Calculated properties

ordered GaSe0.5S0.5 in P3m1, ε_biax = -4.5% in the (0001) plane
functional: r²SCAN+rVV10
calculated bandgap energy: 1.68 eV

ordered Cd0.5Mg0.5Cl2, two-dimensional (2D) nanosheet, +3.2% equibiaxial in-plane strain
functional: PBE+D3(BJ)
calculated bandgap energy: 4.09 eV